compound; symmetry; functional; net magnetic moment μ [μB/atom]
Tl3PS4; Cmcm; r2SCAN; 0.00
orthorhombic La2InGa2; Cmmm; r2SCAN; 0.00
triclinic Cu5O2(AsO4)2; P-1; r2SCAN; 0.00
jeppeite (potassium hexatitanate); -; r2SCAN; 0.00